* gas-phase ion-pair formation e⁻ + SiCl3(dmae) → SiCl2(dmae)⁺ + Cl⁻ + e⁻, dmae: 2-dimethylaminoethoxo: ωB97M-V//ωB97X-D3(BJ) (remark: not checked against measurements) 0 K thermochemical limit for the reaction 5.73 eV
* SnHCl2 + Cl⁺ + 2e⁻ channel in the electron ionization of gas-phase SnHCl3: CCSD(T)//ωB97X-D3(BJ) (remark: not checked against measurements) 0 K thermochemical limit for the reaction 16.66 eV
* gas-phase dissociative ionization e⁻ + Si(allyl)F3 → Si(allyl)F2⁺ + F + 2 e⁻: PBE0-D3(BJ)//ωB97X-D3(BJ) (remark: not checked against measurements) 0 K thermochemical limit for the reaction 13.96 eV
* the gas-phase dissociative electron attachment e⁻ + SeMe(vinyl) → SeMe + C2H3⁻: ωB97M-V//ωB97X-D3(BJ) (remark: not checked against measurements) 0 K thermochemical limit for the reaction 2.38 eV
* gas-phase dissociative ionization e⁻ + ZrMe3 → ZrMe2⁺ + CH3 + 2 e⁻: r2SCAN-D4//ωB97X-D3(BJ) (remark: not checked against measurements) 0 K thermochemical limit for the reaction 9.20 eV
* the gas-phase dissociative electron attachment e⁻ + HCOOMe → O2CH⁻ + CH3, parent molecule: methyl formate: PBE0-D3(BJ)//ωB97X-D3(BJ) (remark: not checked against measurements) 0 K thermochemical limit for the reaction 0.33 eV
* electron-capture-induced dissociation of vapor-phase V(SH) into SH and V⁻: r2SCAN-D4//ωB97X-D3(BJ) (remark: not checked against measurements) 0 K thermochemical limit for the reaction 2.91 eV
* gas-phase dissociative ionization e⁻ + SiF2(SMe) → SiF2 + SMe⁺ + 2 e⁻: ωB97M-V//ωB97X-D3(BJ) (remark: not checked against measurements) 0 K thermochemical limit for the reaction 10.65 eV
* electron-induced dipolar dissociation of gaseous SnFBr2 into Br⁻ and SnFBr⁺: B2GP-PLYP-D3(BJ)//ωB97X-D3(BJ) (remark: not checked against measurements) 0 K thermochemical limit for the reaction 8.12 eV
* gas-phase dissociative electron attachment e⁻ + HfCp(OH)3 → Hf(OH)3 + Cp⁻: PBE0-D3(BJ)//ωB97X-D3(BJ) (remark: not checked against measurements) 0 K thermochemical limit for the reaction 2.29 eV
* gas-phase dissociative electron attachment e⁻ + 2-C5F8 → CF3CCCF2 + CF3⁻, parent molecule: octafluoro-2-pentyne: PBE0-D3(BJ)//ωB97X-D3(BJ) (remark: not checked against measurements) 0 K thermochemical limit for the reaction 1.74 eV
* the gas-phase dissociative electron attachment e⁻ + FeOF2 → FeF2 + O⁻: B2GP-PLYP-D3(BJ)//ωB97X-D3(BJ) (remark: not checked against measurements; the double hybrid and the other functionals disagree; spin-contaminated; an electronic state is unsure) 0 K thermochemical limit for the reaction -0.50 eV
* the gas-phase dissociative electron attachment e⁻ + MoCp(NH2) → Mo(NH2)⁻ + Cp: CCSD(T)//ωB97X-D3(BJ) (remark: not checked against measurements) 0 K thermochemical limit for the reaction 3.36 eV
* the gas-phase dissociative electron attachment e⁻ + BF2Br → BFBr + F⁻: ωB97M-V//ωB97X-D3(BJ) (remark: not checked against measurements) 0 K thermochemical limit for the reaction 3.90 eV
* gas-phase reaction e + C2HF → CH⁺ + CF + 2e, parent molecule: fluoroacetylene: PBE0-D3(BJ)//ωB97X-D3(BJ) 0 K thermochemical limit for the reaction 18.63 eV
* gas-phase dissociative ionization e⁻ + CF3CH=CF2 → CF2=CH⁺ + CF3 + 2 e⁻, parent molecule: 1,1,3,3,3-pentafluoropropene: r2SCAN-D4//ωB97X-D3(BJ) (remark: a ground state's spin is unsure) 0 K thermochemical limit for the reaction 14.47 eV